Simulation summary

crystal, case, functional, remark, result
gas-phase reaction PH2(vinyl) → PH3 + C2H2, -, PBE0-D3(BJ), not checked against measurements, "single-step barrier height in enthalpy at 298 K 311.1 kJ mol⁻¹; entropy change from reactants to transition state at 298 K and 1 bar, one step -4 J/(mol K)"
gas-phase reaction SiH2(NMe2)2 + H2O → SiH(NMe2)2(OH) + H2, -, CCSD(T)//PBE0-D3(BJ), not checked against measurements; the barrier from the reactants' complex may be much higher, single-step enthalpy of the transition state relative to separated reactants at 298 K 124.2 kJ mol⁻¹
gas-phase reaction MoO2F2 + NH3 → MoO2F(NH2) + HF, -, ωB97M-V//PBE0-D3(BJ), not checked against measurements; the barrier from the reactants' complex may be much higher, "single-step enthalpy of the transition state relative to separated reactants at 298 K 42.2 kJ mol⁻¹; Gibbs free energy of activation at 298 K and 1 bar (one step, relative to separated reactants) 86 kJ mol⁻¹; Gibbs free energy of activation at 500 K and 1 bar (one step, relative to separated reactants) 116 kJ mol⁻¹; Gibbs free energy of activation at 700 K and 1 bar (one step, relative to separated reactants) 145 kJ mol⁻¹"
gas-phase reaction B(NHtBu)3 → B(NH2)(NHtBu)2 + Me2C=CH2, -, r2SCAN-D4//PBE0-D3(BJ), not checked against measurements, single-step barrier height in enthalpy at 298 K 272.3 kJ mol⁻¹
gas-phase reaction W(OMe)6 + NH3 → W(NH2)(OMe)5 + MeOH, -, ωB97M-V//PBE0-D3(BJ), not checked against measurements; the barrier from the reactants' complex may be much higher, "single-step enthalpy of the transition state relative to separated reactants at 298 K 82.6 kJ mol⁻¹; Gibbs free energy of activation at 298 K and 1 bar (one step, relative to separated reactants) 139 kJ mol⁻¹; Gibbs free energy of activation at 500 K and 1 bar (one step, relative to separated reactants) 175 kJ mol⁻¹; Gibbs free energy of activation at 700 K and 1 bar (one step, relative to separated reactants) 208 kJ mol⁻¹"
the gas-phase reaction MoOCl4 + H2 → Mo(O)HCl3 + HCl, -, PBE0-D3(BJ), not checked against measurements, "single-step enthalpy of the transition state relative to separated reactants at 298 K 122.9 kJ mol⁻¹; activation entropy at 298 K and 1 bar for a single step, relative to separated reactants -109 J/(mol K)"
gas-phase reaction Mo(NtBu)2(StBu)2 + SiH4 → Mo(NtBu)2H(StBu) + SiH3(StBu), -, r2SCAN-D4//PBE0-D3(BJ), not checked against measurements, single-step enthalpy of the transition state relative to separated reactants at 298 K 88.2 kJ mol⁻¹
gas-phase reaction Bi(OiPr)3 → BiH(OiPr)2 + Me2CO, -, r2SCAN-D4//PBE0-D3(BJ), not checked against measurements, single-step barrier height in enthalpy at 298 K 129.9 kJ mol⁻¹
gas-phase reaction MoO2Br2 + Si(OH)2(OSiH3)2 → MoO2(OSi(OH)(OSiH3)2)Br + HBr, second reactant: a molecular model of a geminal silanol; surface modeled: silica, PW6B95-D3(BJ)//ωB97X-D3(BJ), "not checked against measurements; another of the model's groups binds in the highest saddle, which may lie too low", activation enthalpy ΔH‡ at 298 K for the singlet pathway from isolated reactants 25.4 kJ mol⁻¹
gas-phase reaction HN(CH3)2 + SiH(NH2)3 → H2 + Si(NH2)3(N(CH3)2), second reactant: a molecular model of a hydride on nitride; surface modeled: silicon nitride, r2SCAN-D4//ωB97X-D3(BJ), not checked against measurements, activation enthalpy ΔH‡ at 298 K for the singlet pathway from isolated reactants 92.8 kJ mol⁻¹
gas-phase reaction Sb(OtBu)3 + H2O → Sb(OH)(OtBu)2 + tBuOH, -, ωB97M-V//PBE0-D3(BJ), not checked against measurements; the barrier from the reactants' complex may be much higher, "single-step enthalpy of the transition state relative to separated reactants at 298 K 42.6 kJ mol⁻¹; Gibbs free energy of activation at 298 K and 1 bar (one step, relative to separated reactants) 93 kJ mol⁻¹; Gibbs free energy of activation at 500 K and 1 bar (one step, relative to separated reactants) 128 kJ mol⁻¹; Gibbs free energy of activation at 700 K and 1 bar (one step, relative to separated reactants) 161 kJ mol⁻¹"
the gas-phase reaction Mg(OtBu)2 → Mg(OH)(OtBu) + Me2C=CH2, -, PBE0-D3(BJ), not checked against measurements, "single-step barrier height in enthalpy at 298 K 255.1 kJ mol⁻¹; entropy change from reactants to transition state at 298 K and 1 bar, one step 21 J/(mol K)"
homogeneous gas-phase silylation step WCl5 + SiH2Cl2 → W(SiHCl2)Cl4 + HCl, -, PW6B95-D3(BJ)//ωB97X-D3(BJ), not checked against measurements; strong spin-orbit coupling is left out, enthalpy barrier at 298 K with respect to the free reactants on the doublet potential energy surface 116.4 kJ mol⁻¹
In(CH3)3 + SiH2I2 → In(CH3)2I + SiH2ICH3 (gas-phase ligand exchange), -, ωB97M-V//ωB97X-D3(BJ), not checked against measurements, activation enthalpy ΔH‡ at 298 K for the singlet pathway from isolated reactants 64.3 kJ mol⁻¹
gas-phase reaction AsH2(tBu) + HF → AsH2F + isobutane, -, PBE0-D3(BJ), not checked against measurements; the barrier from the reactants' complex may be much higher, "single-step enthalpy of the transition state relative to separated reactants at 298 K 216.5 kJ mol⁻¹; activation entropy at 298 K and 1 bar for a single step, relative to separated reactants -135 J/(mol K)"
gas-phase reaction Al(OMe)3 → AlH(OMe)2 + HCHO, -, ωB97M(2)//PBE0-D3(BJ), not checked against measurements; the saddle lies below the separated products, single-step barrier height in enthalpy at 298 K 197.6 kJ mol⁻¹
the gas-phase reaction HCl + cyclo[OSiH2OSiH2OSiH2OSiH2] → HOSiH2OSiH2OSiH2OSiH2Cl, second reactant: a molecular model of a siloxane ring of four Si; surface modeled: silica, PW6B95-D3(BJ)//ωB97X-D3(BJ), "not checked against measurements; part of the path wasn't followed, so the barrier may be higher", activation enthalpy ΔH‡ at 298 K for the singlet pathway from isolated reactants 76.3 kJ mol⁻¹
gas-phase reaction MoF6 + SiH4 → MoHF5 + SiH3F, -, ωB97M(2)//PBE0-D3(BJ), not checked against measurements, single-step enthalpy of the transition state relative to separated reactants at 298 K 99.9 kJ mol⁻¹
gas-phase reaction Hf(nPr)(OMe)3 → HfH(OMe)3 + propene, -, ωB97M-V//PBE0-D3(BJ), not checked against measurements, "single-step barrier height in enthalpy at 298 K 138.6 kJ mol⁻¹; ΔG^‡ for one step at 298 K, 1 bar 142 kJ mol⁻¹; ΔG^‡ for one step at 500 K, 1 bar 143 kJ mol⁻¹; ΔG^‡ for one step at 700 K, 1 bar 143 kJ mol⁻¹"
gas-phase reaction between MoI4 and atomic H yielding MoI3 and HI by abstraction, -, CCSD(T)//ωB97X-D3(BJ), "the same calculation in ωB97M-V missed its lab check on activation energies; a lower saddle may exist; its basis overbinds saddles with such heavy atoms, so the barrier is probably too low", ΔH‡(298 K) from separated reactants on the quartet surface -62.1 kJ mol⁻¹
IrCl3 + Si2H6 → IrHCl2 + SiH3SiH2Cl (gas-phase ligand exchange), -, ωB97M-V//ωB97X-D3(BJ), not checked against measurements; strong spin-orbit coupling is left out, "TS enthalpy relative to isolated reactants (triplet surface, T = 298 K) -88.0 kJ mol⁻¹"
gas-phase reaction In(nPr)3 → InH(nPr)2 + propene, -, r2SCAN-D4//PBE0-D3(BJ), not checked against measurements, single-step barrier height in enthalpy at 298 K 122.8 kJ mol⁻¹
the gas-phase reaction CH3CH2SH + cyclo[CH2SiH2CH2SiH2] → CH3CH2SSiH2CH2SiH2CH3, second reactant: a molecular model of a carbosilane ring of two Si; surface modeled: a low-k organosilicate, PW6B95-D3(BJ)//ωB97X-D3(BJ), not checked against measurements, activation enthalpy ΔH‡ at 298 K for the singlet pathway from isolated reactants 158.6 kJ mol⁻¹
the gas-phase protolysis SiH2Cl2 + N2H4 → SiHCl2NHNH2 + H2, -, CCSD(T)//ωB97X-D3(BJ), the same calculation in ωB97M-V missed its lab check on activation energies, activation enthalpy ΔH‡ at 298 K for the singlet pathway from isolated reactants 135.0 kJ mol⁻¹
gas-phase reaction Al(CH3CH(CH2)CH3)2(Me-amd) → Al(CH3NC(CH2)NCH3)(CH3CH(CH2)CH3) + CH3CH(CH3)CH3, "Me-amd: N,N'-dimethylacetamidinate", RPBE//PBE0-D3(BJ), the same calculation in ωB97M-V missed its lab check on main-group barriers, activation enthalpy of an individual reaction step at 298 K 238.2 kJ mol⁻¹
gas-phase reaction In(iPr-fmd)3 + H2O → In(OH)(iPr-fmd)2 + HiPr-fmd, "iPr-fmd: N,N'-diisopropylformamidinato", r2SCAN-D4//ωB97M-V, not checked against measurements; the saddle lies below the separated products; the reactants first form a complex; the barrier from the reactants' complex may be much higher, single-step enthalpy of the transition state relative to separated reactants at 298 K -47.4 kJ mol⁻¹
the gas-phase silylation Ti(N(CH3)2)3Cp + Si2H6 → Ti(N(CH3)2)2(SiH3)Cp + SiH3N(CH3)2, -, ωB97M-V//ωB97X-D3(BJ), not checked against measurements, activation enthalpy ΔH‡ at 298 K for the singlet pathway from isolated reactants 114.7 kJ mol⁻¹
gas-phase reaction Al(C2H5)2(hfac) → AlH(C2H5)(hfac) + C2H4, hfac: hexafluoroacetylacetonate, r2SCAN-D4//PBE0-D3(BJ), the same calculation in ωB97M-V missed its lab check on main-group barriers, activation enthalpy of an individual reaction step at 298 K 197.2 kJ mol⁻¹
insertion channel of the gas-phase SiH2 + Ti(CH3)Cl3 reaction leading to Ti(SiH2CH3)Cl3, -, ωB97M-V//ωB97X-D3(BJ), this method missed its lab check on activation energies, activation enthalpy ΔH‡ at 298 K for the singlet pathway from isolated reactants -4.1 kJ mol⁻¹
gas-phase reaction Al(N(CH3)2)2Cp → Al(CH3NCH2)Cp + HN(CH3)2, -, CCSD(T)//PBE0-D3(BJ), the same calculation in ωB97M-V missed its lab check on main-group barriers; the saddle lies below the separated products, activation enthalpy of an individual reaction step at 298 K 217.2 kJ mol⁻¹
the gas-phase protolysis MoH2Cp2 + HCOOH → MoH2(HCOO)Cp + CpH, -, r2SCAN-D4//ωB97X-D3(BJ), the same calculation in ωB97M-V missed its lab check on activation energies, "TS enthalpy relative to isolated reactants (triplet surface, T = 298 K) 156.7 kJ mol⁻¹"
gas-phase reaction Ru(C2H5)Cp(CO) + SiH3NHSiH3 → RuH(N(SiH3)2)(C2H5)Cp(CO), second reactant: a molecular model of an imide bridge; surface modeled: silicon nitride, PW6B95-D3(BJ)//ωB97X-D3(BJ), not checked against measurements, activation enthalpy ΔH‡ at 298 K for the singlet pathway from isolated reactants 66.6 kJ mol⁻¹